Q: What does GGA-PBEsol give for Ru2CoNiAl4 (#166) (remark: doubtful: it includes the strain energy of another functional's geometry)?
A: The E_f is -0.7 eV/atom.

Q: What does r²SCAN give for a sheet of SnBiSbTe4 (remark: doubtful)?
A: The CBM depth below vacuum is 4.0 eV.

Q: What does GGA-PBE give for YSc6InN8 (Pmm2) (+1.5% biaxial strain in the (001) plane)?
A: The total energy per atom referenced to zero strain is 6.740 meV per atom and the half-trace of the in-plane stress tensor (compression negative) is 6.006 GPa.

Task: estimate the WC result for orthorhombic MgSiN2 (Pna21).
Answer: computed energy band gap 4.1 eV
When it is measured, the band gap is 5.6 eV (X-ray emission and absorption).

Task: estimate the revPBE result for 10H-SiC (#156) ([1-100] axis strained uniaxially by +2%).
Answer: hole effective mass (harmonic mean over directions) 0.657 m_e
Measurements on unstrained SiC (6H, P63mc) find a hole mass of 1 m_e.

Q: What does WC give for ordered PtGe0.4Si0.6 (#12)?
A: The electronic DOS in a window of about ±0.2 eV centered on the Fermi energy is 0.356 states/eV per atom.

Q: What does LDA give for Ni2H (#166) (+1% axial strain along [0001] at fixed cross-section)?
A: The electronic DOS in a window of about ±0.2 eV centered on the Fermi energy is 1.191 states/eV per atom, the average Fermi velocity is 2.119 10⁵ m/s, the spin polarization near the Fermi level is -43.77 % and the maximum site-projected spin moment is 0.189 μ_B.

Task: estimate the PET-MAD-S 1.6 (machine-learned potential) result for ZrSi4C5 (#82).
Answer: elastic stiffness constant C44 134.9 GPa, isotropic Poisson ratio (VRH) 0.283, longitudinal wave velocity of the polycrystalline aggregate 9.320 km s⁻¹, polycrystalline transverse sound velocity 5.130 km s⁻¹ and Θ_D (elastic) 757.0 K